formula & space group & system & functional & result & experiment \\
\hline
Pt$_{2}$SSe$_{3}$ & - & neutral V$_\text{Pt}$ defect (next to 2 S and 4 Se) in a sheet, 24-atom host supercell & HISS & calculated largest spacing between adjacent energy levels near the Fermi level 1.391 eV; calculated HOMO-LUMO gap 1.391 eV & - \\
CN & No. 58 & As$_\text{C}$ defect, sublattice concentration 1/16 & r2SCAN & calculated largest spacing between adjacent energy levels near the Fermi level 1.322 eV; calculated HOMO-LUMO gap 0.979 eV & - \\
antifluorite Li$_{2}$O & - & Cd$_\text{Li}$ defect, with 2.5% cadmium & GW (G₀W₀@r2SCAN) & calculated largest spacing between adjacent energy levels near the Fermi level 3.799 eV; calculated HOMO-LUMO gap 2.114 eV & undoped Li2O (Fm-3m): band gap 8.0 eV (single crystal) \\
Cs4CdZnPb2 & C2/m & Au substituting for Cd, 1 in 4 & r2SCAN & calculated largest spacing between adjacent energy levels near the Fermi level 0.367 eV; calculated HOMO-LUMO gap 0.057 eV & - \\
orthorhombic perovskite YScO$_{3}$ & - & Cr$_\text{Sc}$ defect, sublattice concentration 1/8 & DD-RSH-CAM & calculated largest spacing between adjacent energy levels near the Fermi level 7.520 eV; calculated HOMO-LUMO gap 7.520 eV; net spin magnetisation per cell 3 μB; largest local magnetic moment (spin contribution) 2.676 μB & YScO3 (phase not stated): band gap 5.8 eV (film, co-sputtered on Ge) \\
Ag$_{2}$CdSiS$_{2}$Se$_{2}$ & No. 42 & P$_\text{S}$ defect, sublattice concentration 1/8 & mBEEF & calculated largest spacing between adjacent energy levels near the Fermi level 1.073 eV; calculated HOMO-LUMO gap 0.000 eV & - \\
antarcticite (CaH$_{12}$O$_{6}$Cl$_{2}$) & - & neutral V$_\text{O}$ defect (4-fold site), 42-atom host supercell & optB86b-vdW & calculated largest spacing between adjacent energy levels near the Fermi level 5.213 eV; calculated HOMO-LUMO gap 5.213 eV & - \\
TlCu$_{2}$BiCl$_{6}$ & No. 148 & Pb$_\text{Bi}$ defect, sublattice concentration 1/4 & SCAN0 & calculated largest spacing between adjacent energy levels near the Fermi level 2.951 eV; net spin magnetisation per cell 1 μB; largest local magnetic moment (spin contribution) 0.106 μB & - \\